Formula  Case  Functional  Remark  Core-level Zr 3d5/2 binding energy (from the vacuum level of the adsorbate-free surface, calibrated to one measured line) [eV]
OH-terminated m-ZrO$_{2}$($\bar{1}$11) (4.5 bridging OH nm⁻²)  surface Zr atom (bonded to 6 O, and to S of the adsorbate; 1.6 Å below the adsorbate-free surface's top heavy atom) beside intact adsorbed EtSH, surface coverage 0.75 nm⁻²  PBEsol ΔSCF on r2SCAN+rVV10 geometries  its lab check passed, but had no case like this; its calibration, in a metal, may not carry over; at best metastable, as a reacted form is lower; less sure for a transition metal in a compound  185.54